Calculations on face-centered cubic Pd (under biaxial strain of -1% in the (001) plane) with DFT-r2SCAN yield a N(E) within ~0.2 eV of EF of 2.027 states/eV per atom, an average Fermi velocity of 2.945 10⁵ m/s, a direction-averaged Drude plasma frequency of 7.359 eV, a ħω_p,ab of 7.368 eV, an intraband plasma energy for polarisation parallel to the c axis of 7.342 eV and an orientation-averaged ρλ product of 4.316 10⁻¹⁶ Ω m². Measurements on unstrained Pd (Fm-3m) find a plasma energy of 5.67 eV (from infrared Drude fit, optical).

Calculations on Nb3Ag (Pm-3m) with WC yield a N(E) within ~0.2 eV of EF of 1.286 states/eV per atom and an average Fermi velocity of 3.775 10⁵ m/s.

With DFT-PBEsol, we obtain for δ-AuSn (P63/mmc) (under biaxial strain of +3% in the (11-20) plane) a N(E) within ~0.2 eV of EF of 0.339 states/eV per atom, an average Fermi velocity of 11.07 10⁵ m/s and a ⟨σ∥⟩ (tension positive) of 2.635 GPa.

Calculations on TaIrCo2 (P4/mmm) with DFT-PBEsol yield a N(E) within ~0.2 eV of EF of 0.815 states/eV per atom, an average Fermi velocity of 3.112 10⁵ m/s, a shear modulus (VRH average) of 164.5 GPa, a modulus of elasticity (Hill average) of 417.0 GPa, a C11 of 462.2 GPa and a C12 of 256.2 GPa.

Calculations on LiCd2P2 (I4/mmm) with rev-vdW-DF2 yield a N(E) within ~0.2 eV of EF of 0.388 states/eV per atom.

Calculations on LiPtAl2 (Fm-3m) (on the lattice of LiPtGa2) with DFT-PBEsol yield a N(E) within ~0.2 eV of EF of 0.243 states/eV per atom and an average Fermi velocity of 9.995 10⁵ m/s.

With DFT-PBE, we obtain for NbZr2CN2 (P3m1) a N(E) within ~0.2 eV of EF of 0.323 states/eV per atom.

Calculations on Mo2RuCu (P4mm) with DFT-r2SCAN yield a N(E) within ~0.2 eV of EF of 0.943 states/eV per atom and an average Fermi velocity of 2.677 10⁵ m/s.

With DFT-PBE, we obtain for 3C-Ag (external pressure of 5 GPa) a N(E) within ~0.2 eV of EF of 0.253 states/eV per atom and an average Fermi velocity of 14.52 10⁵ m/s.

Calculations on LiHg (Pm-3m) (in the LiAg lattice) with LAK yield a N(E) within ~0.2 eV of EF of 0.291 states/eV per atom and an average Fermi velocity of 12.43 10⁵ m/s.

Calculations on rock-salt ScSe (Fm-3m) with DFT-PBEsol yield a N(E) within ~0.2 eV of EF of 0.591 states/eV per atom, an average Fermi velocity of 6.695 10⁵ m/s, a direction-averaged Drude plasma frequency of 6.088 eV and an orientation-averaged ρλ product of 9.444 10⁻¹⁶ Ω m².

Calculations on Cu (Fm-3m) (external pressure of 3 GPa) with DFT-PBEsol yield a N(E) within ~0.2 eV of EF of 0.296 states/eV per atom, an average Fermi velocity of 10.90 10⁵ m/s, a direction-averaged Drude plasma frequency of 9.140 eV and an orientation-averaged ρλ product of 6.452 10⁻¹⁶ Ω m². In experiments on Cu (Fm-3m) at ambient pressure, the plasma energy is 9.3 eV (bulk, Drude parameter).

Calculations on TiNiSb (F-43m) with DFT (LDA) yield a N(E) within ~0.2 eV of EF of 1.193 states/eV per atom and an average Fermi velocity of 2.356 10⁵ m/s.

Calculations on epsilon-TaN (P-62m) (+3% shear, axes [11-20] and [1-100]) with PW91 yield a N(E) within ~0.2 eV of EF of 0.097 states/eV per atom.

Calculations on LaB6 (Pm-3m) (external pressure of 2.5 GPa) with DFT-PBEsol yield a N(E) within ~0.2 eV of EF of 0.127 states/eV per atom.

Calculations on δ-Ni2Al3 with DFT (LDA) yield a N(E) within ~0.2 eV of EF of 0.256 states/eV per atom.